{"formula": "amorphous GaZnO_x (Ga/Zn = 5/1)", "case": "Ga atom (bonded to 5 O; 3.27 Å from the defect) at an O vacancy holding two H (charge 0; as two H on metals; the missing O was bonded to 3 Ga; nearest metals Ga at 1.9 Å, Ga at 2.1 Å, Ga at 2.6 Å, Ga at 3.0 Å and Ga at 3.4 Å)", "xc": "LAK on r2SCAN geometries", "remark": "such values missed their lab check; a learned potential made the glass", "NQCC C_Q for Ga-71 [MHz]": -16.8}